{"compound": "tantalum-doped rutile GeO2 (P42/mnm), 4.17% Ge-site substitution, 1.5×10²¹ cm⁻³", "system": "periodic array of neutral dopants, at the undoped r2SCAN lattice, no spin-orbit coupling", "method": "r2SCAN", "remark": "the same calculation in HSE06 missed its lab check; dopant states pin the Fermi level, so the carrier count is an estimate", "optical effective mass along c (undoped host with as many electrons in rigid bands) [m_e]": 0.275, "optical effective mass perpendicular to c (undoped host with as many electrons in rigid bands) [m_e]": 0.348}
{"compound": "Cl-doped Zn2SnO4 (P4122), 3.12% Cl_O, 1.5×10²¹ cm⁻³", "system": "periodic array of neutral dopants, site beside 3 Zn and 1 Sn, at the undoped r2SCAN lattice, site symmetry 1, no spin-orbit coupling", "method": "r2SCAN", "remark": "the same calculation in HSE06 missed its lab check", "optical effective mass along c (undoped host with as many electrons in rigid bands) [m_e]": 0.465, "optical effective mass perpendicular to c (undoped host with as many electrons in rigid bands) [m_e]": 0.474}
{"compound": "hexagonal SiC (4H, P6₃mc) containing 3.8×10²⁰ Sb atoms/cm³ in place of 0.781% of the C atoms", "system": "periodic array of neutral dopants, site beside 4 Si (hexagonal), at the undoped r2SCAN lattice, site symmetry 3m, no spin-orbit coupling", "method": "TASK on r²SCAN geometries", "remark": "the same calculation in HSE06 missed its lab check; another form is close in energy, and other methods may prefer it", "optical effective mass along c (undoped host with as many electrons in rigid bands) [m_e]": 0.404, "optical effective mass perpendicular to c (undoped host with as many electrons in rigid bands) [m_e]": 0.384}
{"compound": "Al-doped Zn2SnO4 (P4122), 12.5% Al_Zn, 3.1×10²¹ cm⁻³", "system": "periodic array of neutral dopants, site beside 6 O, at the undoped r2SCAN lattice, no spin-orbit coupling", "method": "TASK on r²SCAN geometries", "remark": "the same calculation in HSE06 missed its lab check", "optical effective mass along c (undoped host with as many electrons in rigid bands) [m_e]": 0.599, "optical effective mass perpendicular to c (undoped host with as many electrons in rigid bands) [m_e]": 0.630}
{"compound": "γ-polytype InSe (R3m) where Si occupies 2% of the In sites, dopant density 3.4 × 10²⁰ cm⁻³", "system": "bulk layered crystal, periodic array of neutral dopants, site beside 3 Se and 1 In (in its layer's lower half, along z), at the undoped r2SCAN+rVV10 lattice, site symmetry 3m, no spin-orbit coupling", "method": "r²SCAN on r²SCAN+rVV10 geometries", "remark": "the same calculation in HSE06 missed its lab check; another form is close in energy, and other methods may prefer it", "optical effective mass along c (undoped host with as many electrons in rigid bands) [m_e]": 0.295, "optical effective mass perpendicular to c (undoped host with as many electrons in rigid bands) [m_e]": 0.325}
{"compound": "I-doped wurtzite CdS (P6₃mc) with I on 1.39% of the S sites (2.8×10²⁰ cm⁻³)", "system": "periodic array of neutral dopants, at the undoped r2SCAN+rVV10 lattice, no spin-orbit coupling", "method": "LAK on r²SCAN geometries", "remark": "the same calculation in HSE06 missed its lab check", "optical effective mass along c (undoped host with as many electrons in rigid bands) [m_e]": 0.300, "optical effective mass perpendicular to c (undoped host with as many electrons in rigid bands) [m_e]": 0.325}
{"compound": "γ-InSe (R3m) with Cl on 3.12% of the Se sites (5.3×10²⁰ cm⁻³)", "system": "bulk layered crystal, periodic array of neutral dopants, site beside 3 In (in its layer's upper half, along z), at the undoped r2SCAN+rVV10 lattice, no spin-orbit coupling", "method": "TASK on r²SCAN+rVV10 geometries", "remark": "the same calculation in HSE06 missed its lab check", "optical effective mass along c (undoped host with as many electrons in rigid bands) [m_e]": 0.389, "optical effective mass perpendicular to c (undoped host with as many electrons in rigid bands) [m_e]": 0.402}
{"compound": "R3m InGaZnO4 with 11.1% of the Ga atoms replaced by Ta (1.4×10²¹ cm⁻³)", "system": "crystal with Ga and Zn in separate layers, periodic array of neutral dopants, at the undoped r2SCAN lattice, site symmetry m, no spin-orbit coupling", "method": "r2SCAN", "remark": "the same calculation in HSE06 missed its lab check; another form is close in energy, and other methods may prefer it", "optical effective mass along c (undoped host with as many electrons in rigid bands) [m_e]": 1.01, "optical effective mass perpendicular to c (undoped host with as many electrons in rigid bands) [m_e]": 0.540}
{"compound": "GaAlAs2 (P-4m2) doped with tellurium to 6.8×10²⁰ cm⁻³ (3.12% of the arsenic sites)", "system": "ordered alloy, periodic array of neutral dopants, at the undoped r2SCAN lattice, no spin-orbit coupling", "method": "LAK on r²SCAN geometries", "remark": "the same calculation in HSE06 missed its lab check", "optical effective mass along c (undoped host with as many electrons in rigid bands) [m_e]": 0.395, "optical effective mass perpendicular to c (undoped host with as many electrons in rigid bands) [m_e]": 0.337}
{"compound": "AlN (P63mc) with O on 1.39% of the N sites (6.7×10²⁰ cm⁻³)", "system": "periodic array of neutral dopants, at the undoped r2SCAN lattice, no spin-orbit coupling", "method": "r2SCAN", "remark": "the same calculation in HSE06 missed its lab check", "optical effective mass along c (undoped host with as many electrons in rigid bands) [m_e]": 0.439, "optical effective mass perpendicular to c (undoped host with as many electrons in rigid bands) [m_e]": 0.458}
{"compound": "α-Ga2O3 (R-3c) with Ge at 3.12% of the Ga positions and a dopant density of 1.3 × 10²¹ /cm³", "system": "periodic array of neutral dopants, at the undoped r2SCAN lattice, no spin-orbit coupling", "method": "LAK on r²SCAN geometries", "remark": "the same calculation in HSE06 missed its lab check", "optical effective mass along c (undoped host with as many electrons in rigid bands) [m_e]": 0.455, "optical effective mass perpendicular to c (undoped host with as many electrons in rigid bands) [m_e]": 0.430}
{"compound": "P6₃mc phase of ZnO with 1.39% of its oxygen atoms replaced by iodine (5.9×10²⁰ cm⁻³)", "system": "periodic array of neutral dopants, at the undoped r2SCAN lattice, no spin-orbit coupling", "method": "TASK on r²SCAN geometries", "remark": "the same calculation in HSE06 missed its lab check", "optical effective mass along c (undoped host with as many electrons in rigid bands) [m_e]": 0.386, "optical effective mass perpendicular to c (undoped host with as many electrons in rigid bands) [m_e]": 0.404}
{"compound": "2H-MoTe2:V (P63/mmc, [V] = 5.4×10²⁰ cm⁻³, 4.17% of Mo sites)", "system": "bulk layered crystal, periodic array of neutral dopants, at the undoped r2SCAN+rVV10 lattice, no spin-orbit coupling", "method": "r²SCAN on r²SCAN+rVV10 geometries", "remark": "the same calculation in HSE06 missed its lab check", "optical effective mass along c (undoped host with as many holes in rigid bands) [m_e]": 2.08, "optical effective mass perpendicular to c (undoped host with as many holes in rigid bands) [m_e]": 1.04}
{"compound": "2H-MoTe2:As (P63/mmc, [As] = 4.1×10²⁰ cm⁻³, 1.56% of Te sites)", "system": "bulk layered crystal, periodic array of neutral dopants, at the undoped r2SCAN+rVV10 lattice, no spin-orbit coupling", "method": "r²SCAN on r²SCAN+rVV10 geometries", "remark": "the same calculation in HSE06 missed its lab check", "optical effective mass along c (undoped host with as many holes in rigid bands) [m_e]": 2.65, "optical effective mass perpendicular to c (undoped host with as many holes in rigid bands) [m_e]": 1.06}
{"compound": "Br-doped wurtzite CdSe (P6₃mc) with Br on 2.78% of the Se sites (4.9×10²⁰ cm⁻³)", "system": "periodic array of neutral dopants, at the undoped r2SCAN+rVV10 lattice, no spin-orbit coupling", "method": "HSE06 on r²SCAN geometries", "remark": "this method missed its lab check", "optical effective mass along c (undoped host with as many electrons in rigid bands) [m_e]": 0.294, "optical effective mass perpendicular to c (undoped host with as many electrons in rigid bands) [m_e]": 0.326}
{"compound": "P6₃mc phase of ZnO with 1.39% of its zinc atoms replaced by molybdenum (5.9×10²⁰ cm⁻³)", "system": "periodic array of neutral dopants, at the undoped r2SCAN lattice, site symmetry 3m, no spin-orbit coupling", "method": "LAK on r²SCAN geometries", "remark": "the same calculation in HSE06 missed its lab check", "optical effective mass along c (undoped host with as many electrons in rigid bands) [m_e]": 0.458, "optical effective mass perpendicular to c (undoped host with as many electrons in rigid bands) [m_e]": 0.475}